| compound | space group | system | theory | remark | result |
|---|---|---|---|---|---|
| ZrWC2 | P-6m2 | - | WC | doubtful: it includes the strain energy of another functional's geometry | ΔHf -0.5 eV per atom |
| orthorhombic Hf₃WO₈ (010) | Cmmm, orthorhombic | d_slab = 10.4 Å | PBE | - | average distance from each atom to its closest neighbor 2.013 Å; film thickness measured between the outermost atomic centers 9.432 Å; minimum distance between any two atoms 1.836 Å |
| trigonal Ca₃LaSn₂ | P3̄m1, trigonal | - | r²SCAN | doubtful: the cell and its end members may not have kept one structure | alloy formation enthalpy from the P63/mmc parent compounds La₂Sn and Ca₂Sn 25.79 meV per atom |
| tetragonal GeSi₂N₄ | I4̄2d, tetragonal | substitutional indium impurity at the silicon site (In_Si), x_In = 25% | PBE | - | cell parameter along the c axis 6.901 Å; average distance from the dopant site to its 4 nearest neighbors 2.045 Å; change in cell volume per atom 10.76 % |
| C15 ZrV2 | Fd-3m | Ti substituting for Zr, 12.5% Ti | LAK | doubtful | density of states N(E) averaged over approximately EF ± 0.4 eV 1.906 states/eV per atom |
| monoclinic ordered NiGe₀.₅Si₀.₅ (001) | P2₁/m, monoclinic | d_slab = 17.0 Å | r²SCAN | - | computed energy band gap 0.0 eV |
| orthorhombic Ti₂N₂O | Cmc2₁, orthorhombic | - | PBE | doubtful | orientationally averaged effective hole mass (harmonic average) 1.833 m₀ |
| hexagonal CsNiCl₃ (cesium nickel trichloride) | P6₃/mmc, hexagonal | (112̄0) surface, d_slab = 10.6 Å | vdW-DF2 | - | net magnetization 0.4 μB per atom |
| orthorhombic InI (indium monoiodide) | Cmcm, orthorhombic | (010) surface, d_slab = 12.4 Å | LDA (VWN) | doubtful: it includes the strain energy of another functional's geometry | specific surface energy 0.2 J m-2 |
| tetragonal ordered InAs₀.₅P₀.₅ | P4̄m2, tetragonal | substitutional carbon impurity at the phosphorus site (C_P) (site 1 of 2), 1 out of 6 | PBEsol | - | cell parameter a 4.175 Å; cell parameter along the c axis 17.76 Å; average distance from the dopant site to its 4 nearest neighbors 2.219 Å; change in cell volume per atom -3.639 % |
| tetragonal CoNi₃Si₈ | P4/mmm, tetragonal | substitutional copper impurity at the nickel site (Cu_Ni) (site 1 of 2), 1 out of 12 | PBE | - | density of states N(E) averaged over approximately EF ± 0.4 eV 0.262 states/eV per atom |
| cubic cadmium(II) selenide | F4̄3m, cubic | substitutional manganese impurity at the cadmium site (Mn_Cd), 1 out of 16 | PBEsol | - | cell parameter a 6.073 Å; average distance from the dopant site to its 4 nearest neighbors 2.503 Å; change in cell volume per atom -1.076 % |
| tetragonal ordered W₀.₅Mo₀.₅O₃ | P4mm, tetragonal | substitutional niobium impurity at the tungsten site (Nb_W), 1 out of 4 | LDA | - | cell parameter a 5.293 Å; cell parameter along the c axis 3.917 Å; average distance from the dopant site to its 6 nearest neighbors 1.965 Å; change in cell volume per atom 1.011 % |
| rhombohedral ordered In₀.₅Ga₀.₅S | R3m, rhombohedral | sheet, 4-layer stack | PBE+D3(BJ) | - | electron band mass 0.21 m₀ |
| CdZnTe2 | R3m | (11-20) surface, 4.4 Å film | RPBE | doubtful: it includes the strain energy of another functional's geometry | specific surface energy 0.1 J m-2 |
| rhombohedral ScLaBiAlO₆ | R3, rhombohedral | - | HSEsol | - | computed energy band gap 4.2 eV |